First-principles data

[r²SCAN+rVV10] monoclinic Rb2PaNpTe4 in P2/m, No. 10: magnetization M = 0.75 μB/atom
[r²SCAN+rVV10] monoclinic C7H3BaNO4 in C2/c, No. 15: theoretical band-gap energy = 3.42 eV